First-principles data

crystal	system	method	remark	ΔBE(Ga 2p) relative to the Ga mean in the defect-free film [eV]
amorphous Ga-Zn oxide (Ga:Zn = 5:1)	Ga atom (with a share of the trapped electrons; neighbours O at 1.87, 1.89 and 1.95 Å; nearest metal Ga at 2.43 Å; 1.6 Å from the defect) at an O vacancy holding one H (charge -1; as H on metal; the missing O was bonded to 3 Ga and 1 Zn; nearest metals Ga at 1.6 Å, Ga at 1.7 Å, Ga at 2.3 Å, Zn at 2.6 Å and Ga at 3.4 Å)	HSE06 ΔSCF on r2SCAN geometries	not checked against measurements; a learned potential made the glass; metals trap two of the electrons; without the cell's charged background, about 0.2 eV higher per unit of positive charge	-0.72